DFT results

MnP-type NiSi (Pnma), Zr migration by the vacancy mechanism, path: the lowest for long-range travel along one line, on Ni's site, paired with a vacancy of Ni by RPBE (remark: a rival form or path lies close; not checked against measurements) => migration volume ΔVm = ∂Em/∂P 7.2 Å³, slope of migration energy vs. tensile biaxial strain in the (001) plane -159 meV/%, strain sensitivity of the diffusion (migration) barrier, ∂Em/∂ε, uniaxial stress along [100], tension positive -131 meV/%
wurtzite ZnO (P63mc), C migration by the interstitial mechanism, path: the lowest for long-range travel within one plane, charge +4 by HSE06 (remark: a rival form or path lies close; not checked against measurements) => migration volume ΔVm = ∂Em/∂P -2.1 Å³, slope of migration energy vs. tensile biaxial strain in the (001) plane 62 meV/%, lowest (signed) strain coefficient of the migration energy among orientations, under uniaxial tension along [100] 8 meV/%, maximum strain derivative of the migration barrier over orientations, uniaxial stress along [100] (tensile strain positive) 22 meV/%
Ta (Im-3m), Au migration by the vacancy mechanism, path: the lowest for long-range travel, on Ta's site, paired with a vacancy of Ta by r2SCAN (remark: the same calculation in PBEsol missed its lab check) => migration volume ΔVm = ∂Em/∂P 1.9 Å³, biaxial strain sensitivity of the activation energy for migration, (110) plane, tension positive, signed minimum over orientations -46 meV/%, biaxial strain sensitivity of the activation energy for migration, (110) plane, tension positive, signed maximum over orientations 0 meV/%, strain sensitivity of the diffusion (migration) barrier, ∂Em/∂ε, uniaxial stress along [100], tension positive -6 meV/%
hexagonal lanthanum(III) oxide, hafnium–vacancy pair moving on the lanthanum sublattice, path: the lowest for long-range travel within one plane, charge -2 by PBEsol (remark: a rival form or path lies close; not checked against measurements) => migration volume ΔVm = ∂Em/∂P 15.5 Å³, slope of migration energy vs. tensile biaxial strain in the (001) plane -170 meV/%, lowest (signed) strain coefficient of the migration energy among orientations, under uniaxial tension along [100] -130 meV/%, maximum strain derivative of the migration barrier over orientations, uniaxial stress along [100] (tensile strain positive) 135 meV/%